SnCdSe2 (space group P63mc), on the lattice of SnZnSe2 by TASK -> computed smallest direct gap 2.102 eV